an NbOI2-type monolayer of TaOBr2, relaxed from a polar start / r²SCAN (remark: not checked against measurements; it has no polar well) / lattice constant along the metal-oxygen chain axis: 3.845 Å / lattice constant along the halogen-bridged axis: 6.968 Å / thickness between its outer atomic planes: 4.23 Å / metal dimerization (long minus short metal-metal distance across the halogen bridges): 1.040 Å
2D NbOI2 (monolayer, NbOI2 prototype), -2% strain on the halogen-bridged axis, other lattice vector held, relaxed from a polar initial guess / r²SCAN (remark: not checked against measurements) / lattice constant along the metal-oxygen chain axis: 3.916 Å / lattice constant along the halogen-bridged axis: 7.399 Å / thickness between its outer atomic planes: 4.62 Å / metal dimerization (long minus short metal-metal distance across the halogen bridges): 1.239 Å / in-plane 2D polarization: 139 pC/m / effective charge of a metal atom over its polar displacement: 9.4 e